At the rSCAN level, a P_S center in cobalt disulphide [No. 205] (1/16 substitution) shows a DOS within ~0.4 eV of EF of 0.325 states/eV per atom, a spin polarisation near the Fermi level of 87.10 %, a net spin magnetization integrated over the cell of 6.918 Bohr magnetons and a largest on-site spin moment of 1.066 Bohr magnetons.